Computed values

According to r2SCAN+rVV10, C₁₁H₁₅BF₂ (101) (No. 2) has a surface energy of 0.1 J/m².